La3Au2Ge2 (C2/m, monoclinic); r2SCAN; resistivity times mean free path along worst axis 26.9 ×10⁻¹⁶ Ω m²
TiNi14Ga (P4/mmm); r2SCAN; resistivity times mean free path along worst axis 15.1 ×10⁻¹⁶ Ω m²; spin polarisation of current 46 %